Simulation summary

| Crystal | Space group | Case | Method | Remark | E_surf [J/m²] |
|---|---|---|---|---|---|
| inverse trirutile Cr2WO6 | #136 | (100) surface plane, 9.1-Å-thick slab | MACE-MPA-0 (machine-learned potential) | not the ground state | 1.35 |
| HfZr4C4N | I4/mmm | (001) surface, 11.6 Å film | r2SCAN+D3(BJ)+SOC | doubtful: it includes the strain energy of another functional's geometry | 2.19 |